Simulation summary

Y4CS3 in I4/mmm was studied in DFT (PBEsol), where its volume equals 19.4 Å³/atom.